First-principles data

crystal, space group, case, method, remark, result
insizwaite (platinum dibismuthide), -, "neutral V_Bi, 24-atom cell", PBEsol, -, density of states within about 0.4 eV of the Fermi level 0.435 states/eV per atom
S1 Se1 Ta1, P63mc, -, PBE+D3(BJ), -, formation energy -1.0 eV per atom
ScInN2, I41/amd, -, PBEsol, -, volume 12 Å³ per atom
Nb1 Si4 Y1, Amm2, -, PBE, doubtful, density of states within about 0.2 eV of the Fermi level 0.198 states/eV per atom
Hf1 N2 Ta1, P-6m2, "(11-20) face, 9.0 Å film", PBEsol, -, surface energy 2.7 J/m²
Sn2Ge2Se3Te, Pm, -, rev-vdW-DF2, -, lattice constant a 4.623 Å; lattice constant b 4.078 Å; lattice constant c 11.32 Å; density 5.815 g/cm³; mean distance to the nearest neighbour 2.687 Å; β of the conventional cell 90.65 °
Cd4 S3 Se1, P3m1, "P_Se, 25% P", LDA, "doubtful: the moment doesn't fit the electron count, so bands are partly filled on this k-mesh", calculated widest gap near the Fermi level 0.344 eV; calculated gap between filled and empty levels 0.000 eV
beta-gallium telluride, -, -, LDA, -, density of states within about 0.4 eV of the Fermi level 0.036 states/eV per atom